Within HSE, neutral antisite gallium on the indium sublattice (site 1 of 4) in Ga2In4P3As3 (Pm, No. 6) (pure-element reservoirs, 24-atom supercell) (remark: doubtful: it includes the strain energy of another functional's geometry) is found to have a formation energy E_f of -0.25 eV.

Within r²SCAN, KTaO3 (Pm-3m) is found to have an a-axis length of 3.990 Å. Experiment gives it a = 3.989 Å (single crystal).

Within GGA-PBEsol, Na2KCsSe2 (P21/m, No. 11) is found to have a calculated band-gap energy of 1.98 eV.

The (100) surface of ZrMnPt2 (I4/mmm) (10.0 Å film) was studied in r²SCAN, where its net magnetization equals 1.04 Bohr magnetons per atom.

A neutral nitrogen vacancy in rock salt ScN (Fm-3m, No. 225) (32-site supercell, μ_Sc at the Sc-rich limit) was studied in MACE-MPA-0 (machine-learned potential), where its formation energy E_f equals -0.62 eV.

The (100) surface of RbBaBr3 (Pmmn) (4.9 Å film) was studied in r2SCAN+rVV10, where its electron affinity (EA) equals 1.86 eV.

Within r2SCAN+D3(BJ)-ATM, ZrS2 (R-3m) is found to have an effective mass of electrons of 0.51 mₑ.

A neutral oxygen vacancy in V2OF4 (P-1, No. 2) (pure-element reservoirs, 28-atom supercell) was studied in r2SCAN+D3(BJ), where its formation energy E_f equals 5.18 eV.